DFT results

optB88-vdW run on ScTiIrNi (space group F-43m) finished: DOS within ~0.4 eV of EF = 0.907 states/eV per atom
r2SCAN meta-GGA run on iridium monoboride (IrB), slab cut parallel to the (100) plane, t ≈ 8 Å, outermost Ir atoms replaced with Rh finished: calculated band gap = 0.00 eV